Q: What does r²SCAN give for Ca$_{2}$RhIn$_{6}$ in P-3m1?
A: The position of the reflectivity dip is 470 nm and the reflectivity at the dip wavelength is 55 %.

Q: What does r²SCAN give for fcc Ru?
A: The position of the reflectivity dip is 580 nm and the reflectivity at the dip wavelength is 72 %.